With HSE06, we obtain for a Ge atom (bonded to 2 Si at 2.41 to 2.53 Å and 1 Ge at 2.45 Å; 2.1 Å from the defect's centre; 6.3 Å into the Si0.5Ge0.5 from the interface) at a Ge vacancy (charge 0; 7.8 Å into the Si0.5Ge0.5 from the interface) in a stack of pseudomorphic Si0.5Ge0.5 on Si(001) (remark: one small model of the interface) a ground-state IAO charge of Ge of -0.06 e.